DFT results

In5P3As2 (Imm2) by PET-OMAD-S+D3(BJ) (machine-learned potential) → lowest optical phonon at the zone centre (negative if imaginary) 44.33 cm⁻¹
Cu2ScAlO4 (P-3m1) by GGA-PBE → lowest optical phonon at the zone centre (negative if imaginary) 61.99 cm⁻¹
Ti3HfCN3 (R3m) by PET-MAD-S 1.6 (machine-learned potential) → lowest optical phonon at the zone centre (negative if imaginary) 114.4 cm⁻¹
Sc3In2N5 (Immm) by MACE-MPA-0 (machine-learned potential) → lowest optical phonon at the zone centre (negative if imaginary) 96.25 cm⁻¹
alpha-quartz GeO2 (P3221), at 1.5 GPa by GGA-PBEsol → lowest optical phonon at the zone centre (negative if imaginary) 120.8 cm⁻¹
In2ClI (Amm2) by LDA → lowest optical phonon at the zone centre (negative if imaginary) -29.34 cm⁻¹
Zn4InScO7 (P63/mmc) by SevenNet-l3i5 (machine-learned potential) → lowest optical phonon at the zone centre (negative if imaginary) 27.20 cm⁻¹
pyrochlore Lu2Zr2O7 (Fd-3m) by GGA-PBEsol → lowest optical phonon at the zone centre (negative if imaginary) 15.67 cm⁻¹, mean electronic relative permittivity 4.933, long-wavelength refractive index (mean over directions) 2.221, birefringence (extraordinary less ordinary index) 0.000
AgCuCd2 (P4/mmm) by GGA-PBE → lowest optical phonon at the zone centre (negative if imaginary) 81.40 cm⁻¹
La2TiVS6 (Fm-3m) by SevenNet-l3i5 (machine-learned potential) → lowest optical phonon at the zone centre (negative if imaginary) -158.1 cm⁻¹
PtSe2, free-standing 2D crystal by GFN1-xTB (tight binding) → lowest optical phonon at the zone centre (negative if imaginary) 145.5 cm⁻¹
Sb2Ga3P5 (I-4m2) by PET-OMat-S (machine-learned potential) → lowest optical phonon at the zone centre (negative if imaginary) -46.19 cm⁻¹
HfMnCo (Imma) by SevenNet-0 (machine-learned potential) (remark: not the ground state) → lowest optical phonon at the zone centre (negative if imaginary) 71.37 cm⁻¹
perovskite KNiF3 (Pm-3m) by GGA-PBE (remark: doubtful) → lowest optical phonon at the zone centre (negative if imaginary) 136.4 cm⁻¹
gamma-Si3N4 (Fd-3m) by GGA-PBEsol → lowest optical phonon at the zone centre (negative if imaginary) 309.4 cm⁻¹, mean electronic relative permittivity 5.300; vs experimental value: Si3N4 (amorphous): electronic permittivity 3.8
gamma-CuBr, +1% [111] uniaxial strain by optB86b-vdW → lowest optical phonon at the zone centre (negative if imaginary) 130.2 cm⁻¹